PBEsol gives ScPd₅Si [P4/mmm, #123] a ΔH_f of -0.85 eV/atom.

HSE06 gives AlScInN3 [P2/m] a computed direct gap E_g,dir of 2.851 eV.

r2SCAN gives potassium hexafluorotantalate(V) [Fm3̄m, #225] an average volume per atom of 23.6 Å^3/atom.

r2SCAN gives GaInBi2 [R3m] a ΔH_f of -0.03 eV/atom.

r2SCAN predicts that ordered PbGe₀.₅Si₀.₅Se₄ [C2/m, #12] has a N(E) within ~0.4 eV of E_F of 0.278 states/eV per atom.

HSE06 predicts that Ca₄TeO₃ [Pm3̄m, #221] has an average volume per atom of 19.7 Å^3/atom.

PET-OMat-S (machine-learned potential) predicts that HfVO₄ [I4₁md, #109] (remark: without LO-TO splitting) has a highest Γ-point phonon frequency of 780 cm-1.

r2SCAN predicts that Ca₂MgSe₃ [Immm, #71] (remark: doubtful) has an electron band mass of 0.42 mₑ.